First-principles data

| Crystal | Space group | System | Method | Remark | Result |
|---|---|---|---|---|---|
| Os4GeSi3 | R-3m | (11-20) surface | r²SCAN | on (11−20), next to Os | adsorption energy ΔE_ads of CH₄ dissociated into neighboring fragments, calculated with r2SCAN 0.59 eV |
| Ti₁₃C₁₂Bi | P3m1 | - | GGA-PBEsol | - | magnetization M 0.00 μB/atom |
| ordered BeSe₀.₃₇₅S₀.₆₂₅ (11-20) | P3m1 | - | r²SCAN | - | IP 6.20 eV |
| K4Pd3S2 | P-3m1 | neutral S vacancy, S-rich | r²SCAN | - | defect formation energy 3.77 eV |
| Ca₅Ag₂Sn₄ (210) | Pbam | - | r²SCAN | - | E_vac − EF 3.06 eV |
| Zr₉Sn₃C₈ | R-3m | compare: mixture | LDA | - | DFT-LDA atomic volume 14.63 Å^3/atom; E_f (LDA) -0.758 eV/atom |
| Pt₆Al₃Ge₂Si | P2₁ | - | GGA-PBEsol | - | cell volume per atom 15.6 Å^3/atom |
| RhAg12Au7Zn8 | R3m | (0001) surface, slab: large | r²SCAN | - | OH adsorption energy using the regularized-restored SCAN (r²SCAN) functional 0.69 eV; OOH adsorption energy using the regularized-restored SCAN (r²SCAN) functional 3.81 eV; r²SCAN relative adsorption energy ΔΔE_ads(OH − OOH) -3.12 eV |
| MoB₆O₁₂ | R-3 | - | r²SCAN | - | elastic shear modulus 26 GPa; Young's modulus 66 GPa |
| rhombohedral LaNiO₃ (10-14) | - | - | r²SCAN | - | surface energy γ 1.29 J/m2 |
| Pt3Ag2Au4 | P-3m1 | (0001) surface | r2SCAN+rVV10 | - | surface energy γ 1.14 J/m2 |
| KIrO₄ | I4₁/a | - | r²SCAN | - | elastic shear modulus 10 GPa; Young's modulus 27 GPa |